Simulation summary

When tetragonal Cs3MnCl7 [P4/mbm, No. 127] is calculated with r²SCAN+U+rVV10 shifted to the HSE06 gap, the calculated onset above band gap is 0.11 eV, the onset of direct absorption at 10 per μm is 2.72 eV, the direct absorption at 589 nm is 2.2 per μm and the efficiency of an ideal solar cell 0.5 μm thick by direct absorption is 19.4 %. When monoclinic Y2Se3 [C2/c, No. 15] is calculated with r²SCAN+rVV10 shifted to the HSE06 gap, the calculated onset above band gap is 0.42 eV, the onset of direct absorption at 10 per μm is 3.03 eV, the direct absorption at 589 nm is 0.00 per μm and the efficiency of an ideal solar cell 0.5 μm thick by direct absorption is 10.7 %. We ran r²SCAN shifted to the HSE06 gap on hexagonal Y2CS [P63/mmc, No. 194] and found that its calculated onset above band gap is 0.31 eV, its onset of direct absorption at 10 per μm is 1.21 eV, its direct absorption at 589 nm is 19 per μm and its efficiency of an ideal solar cell 0.5 μm thick by direct absorption is 17.8 %. We ran r²SCAN+rVV10 shifted to the HSE06 gap on monoclinic HgZnTe2 [Cm, No. 8] and found that its calculated onset above band gap is 0.10 eV, its onset of direct absorption at 10 per μm is 2.14 eV, its direct absorption at 589 nm is 9.6 per μm and its efficiency of an ideal solar cell 0.5 μm thick by direct absorption is 28.1 %. We ran r²SCAN shifted to the HSE06 gap on orthorhombic CuNiSbSe3 [P212121, No. 19] and found that its calculated onset above band gap is 0.21 eV, its onset of direct absorption at 10 per μm is 1.52 eV, its direct absorption at 589 nm is 57 per μm and its efficiency of an ideal solar cell 0.5 μm thick by direct absorption is 28.4 %. When C24H26N2O14Zn2 [P-1] is calculated with r²SCAN+rVV10 shifted to the HSE06 gap, the calculated onset above band gap is 0.05 eV, the onset of direct absorption at 10 per μm is 4.14 eV, the direct absorption at 589 nm is 0.00 per μm and the efficiency of an ideal solar cell 0.5 μm thick by direct absorption is 2.5 %. We ran r²SCAN+rVV10 shifted to the HSE06 gap on 2H β-GaSe and found that its calculated onset above band gap is 0.24 eV, its onset of direct absorption at 10 per μm is 3.55 eV, its direct absorption at 589 nm is 0.95 per μm and its efficiency of an ideal solar cell 0.5 μm thick by direct absorption is 17.5 %. We ran r²SCAN+rVV10 shifted to the HSE06 gap on orthorhombic CsMnScSe3 [Cmcm, No. 63] and found that its calculated onset above band gap is 0.18 eV, its onset of direct absorption at 10 per μm is 2.88 eV, its direct absorption at 589 nm is 0.00 per μm and its efficiency of an ideal solar cell 0.5 μm thick by direct absorption is 8.1 %.